DFT results

Formula, Symmetry, Theory, Result
RbInGa2F8, Pmmn, r2SCAN+rVV10, self-trapping energy of the hole polaron 1.23 eV; self-trapped hole (STH) level above Ev 2.49 eV
calcium tungstate, "I41/a, #88", DFT (r2SCAN), self-trapping energy of the hole polaron 0.45 eV; self-trapped hole (STH) level above Ev 1.65 eV
Na2Sr(O2)2, C2/m, DFT (r2SCAN), self-trapping energy of the hole polaron 1.10 eV; self-trapped hole (STH) level above Ev 2.63 eV
oxammite ((NH4)2C2O4·H2O), -, r2SCAN+rVV10, self-trapping energy of the hole polaron 1.38 eV; self-trapped hole (STH) level above Ev 3.41 eV
Ac4Be3O9, Amm2, DFT (r2SCAN), self-trapping energy of the hole polaron 0.87 eV; self-trapped hole (STH) level above Ev 2.27 eV; O-site self-trapped hole (STH) level above the valence band edge 2.27 eV
Ba3(BO3)2, R-3c, DFT (r2SCAN), self-trapping energy of the hole polaron 0.86 eV; self-trapped hole (STH) level above Ev 2.20 eV
Bi7 O24 Sb1 Si6, "R3, #146", DFT (r2SCAN), self-trapping energy of the hole polaron 0.81 eV; self-trapped hole (STH) level above Ev 1.86 eV
tetragonal strontium titanate, -, DFT (r2SCAN), self-trapping energy of the hole polaron 0.17 eV; self-trapped hole (STH) level above Ev 0.94 eV
O9 Si3 Te1, "P63/m, #176", DFT (r2SCAN), self-trapping energy of the hole polaron 0.64 eV; self-trapped hole (STH) level above Ev 1.99 eV
smithsonite (zinc carbonate), "R-3c, #167", DFT (r2SCAN), self-trapping energy of the hole polaron 0.37 eV; self-trapped hole (STH) level above Ev 1.20 eV
As1 F10 K1 Na1 Sb1, "P1, #1", r2SCAN+rVV10, self-trapping energy of the hole polaron 1.70 eV; self-trapped hole (STH) level above Ev 3.45 eV
Cs9Rb10In(N3)20, P1, r2SCAN+rVV10, self-trapping energy of the hole polaron 1.19 eV; self-trapped hole (STH) level above Ev 2.56 eV